DFT results

- LiMgPdSn-type MnFeCoGa: r²SCAN density of states within about 0.2 eV of the Fermi level 1.181 states/eV per atom, mean Fermi velocity 2.229 10⁵ m/s, spin polarisation near the Fermi level -60.17 %, largest spin moment on one atom 3.014 μB
- Cu1 Ga1 O1 Te1 (P4/nmm): PBEsol density of states within about 0.2 eV of the Fermi level 0.406 states/eV per atom
- Ba1 In3 Mg1 (I-4m2): SCAN density of states within about 0.2 eV of the Fermi level 0.315 states/eV per atom
- As1 B1 O1 Ta1 (P4/nmm), on the lattice of VBAsO: PBEsol density of states within about 0.2 eV of the Fermi level 0.659 states/eV per atom
- Pt1 Ru3 (Imm2), on the lattice of Ru3Ni: HSE03 density of states within about 0.2 eV of the Fermi level 0.761 states/eV per atom, mean Fermi velocity 5.143 10⁵ m/s
- Co1 Mn2 Pd3 (Cmmm), on the lattice of Mn2CoNi3: SOGGA density of states within about 0.2 eV of the Fermi level 1.338 states/eV per atom, spin polarisation near the Fermi level 28.17 %, largest spin moment on one atom 2.172 μB
- Ge1 O2 Pb6 Si1 (P4/mmm), on the lattice of Ca6SiGeO2: PBEsol density of states within about 0.2 eV of the Fermi level 0.177 states/eV per atom
- Au6 Ni1 (R-3m): rSCAN density of states within about 0.2 eV of the Fermi level 0.397 states/eV per atom